optB86b-vdW on r2SCAN geometries run on V2N (P-31m), interstitial Sn (remark: not checked against measurements) finished: solution energy of Sn relative to bulk Sn = 7.12 eV
optB86b-vdW on r2SCAN geometries run on TiB2 (P6/mmm, #191), beryllium interstitial (remark: not checked against measurements; may not be converged with the cell's size; it pushes an atom of B off its site) finished: solution energy of Be relative to bulk Be = 5.94 eV
PBE0-D3(BJ) on r2SCAN+rVV10 geometries run on GeS2 glass, one N2 molecule, at one cell's lowest site, centred 3.78 Å from the nearest atom of the undisturbed glass, closest contact N to S 3.28 Å (remark: not checked against measurements; a learned potential made the glass) finished: insertion energy (from the gas phase, negative when bound) = -0.30 eV
PBEsol on r2SCAN geometries run on interstitially incorporated Hf in amorphous InGaZnO4, charge +4, Fermi level at mid-gap, mean over cells' lowest sites (remark: not checked against measurements; a learned potential made the glass) finished: E_sol (ref. bulk Hf) = -8.47 eV, dissolution energy with respect to a free Hf atom = -15.53 eV
PBEsol on r2SCAN geometries run on Ta4N3 (I4/mmm, #139), lithium on the tantalum site, vacancy-ordered rock-salt structure, the lowest of the inequivalent sites (remark: not checked against measurements) finished: Li impurity formation energy, referenced to bulk Li and bulk Ta = -0.26 eV
r2SCAN+rVV10 on rescaled r2SCAN geometries run on TiAl (P4/mmm, #123), V_Ti–He complex, He next to 4 Ti and 8 Al, including the vacancy's formation, He taken from He gas, removed Ti referred to the pure element (remark: not checked against measurements; run without spin, though r2SCAN would give the crystal moments) finished: heat of solution without zero-point correction = 3.22 eV, impurity solution energy after r2SCAN zero-point correction = 3.29 eV
RPBE on rescaled r2SCAN geometries run on TaN (P-62m), interstitial He, most stable site, He taken from He gas (remark: not checked against measurements) finished: heat of solution without zero-point correction = 5.04 eV, impurity solution energy after r2SCAN zero-point correction = 5.14 eV
PBEsol on rescaled r2SCAN geometries run on Ni2Al3 (P-3m1, #164), carbon interstitial, most stable site, C taken from CH4 with release of H2 (remark: not checked against measurements) finished: heat of solution without zero-point correction = 4.17 eV, impurity solution energy after r2SCAN zero-point correction = 3.63 eV
RPBE on r2SCAN geometries run on ZrN (Fm-3m), Cd on Zr's site (remark: not checked against measurements) finished: Cd impurity formation energy, referenced to bulk Cd and bulk Zr = 4.64 eV
r2SCAN run on Hf (P63/mmc), Cl trapped at a vacancy, Cl next to 5 Hf, including the vacancy's formation, Cl taken from Cl2 gas (remark: not checked against measurements) finished: heat of solution without zero-point correction = 0.64 eV, zero-point-corrected energy of solution ΔE_sol = 0.68 eV
RPBE on r2SCAN geometries run on interstitially incorporated Ga in amorphous Ta50C25N25, relaxed from the largest voids, mean over sites (remark: not checked against measurements; a learned potential made the glass; the glass settled further at some sites) finished: E_sol (ref. bulk Ga) = 0.92 eV
r2SCAN run on an extra Zr atom in amorphous Ta39Al14N47, relaxed from the largest voids, mean over sites (remark: not checked against measurements; a learned potential made the glass) finished: E_sol (ref. bulk Zr) = -0.46 eV
r2SCAN run on IrO2 (P4_2/mnm, #136), gold interstitial (remark: not checked against measurements) finished: solution energy of Au relative to bulk Au = 7.20 eV
RPBE on r2SCAN geometries run on Ta (Im-3m, #229), scandium on a lattice site (remark: not checked against measurements) finished: solution energy of Sc relative to bulk Sc = 0.87 eV
RPBE on r2SCAN geometries run on Nb (Im-3m), Be on Nb's site (remark: not checked against measurements) finished: solution energy of Be relative to bulk Be = 0.62 eV
RPBE on r2SCAN geometries run on interstitially incorporated Hf in amorphous Ru80P20, relaxed from the largest voids, mean over sites (remark: not checked against measurements; a learned potential made the glass) finished: E_sol (ref. bulk Hf) = -0.87 eV